Crystal  Space group  Theory  Result
La-Y-Sc compound LaY<sub>6</sub>Sc<sub>2</sub>  P-62m, #189  r²SCAN  Fermi-level density of states 1.24 per eV per atom
Nb-Rh-Ir-Zn compound NbRhIrZn  F-43m, #216  r²SCAN  net magnetization 0.18 μ_B/atom